Computed values

We ran DFT (r2SCAN) on Cu13Ga2 intermetallic (space group P-1, triclinic) and found that its electronic DOS at the Fermi energy normalised by its emptier-side mean is 1.142 and its average density of states on the emptier side is 0.25 per eV per atom.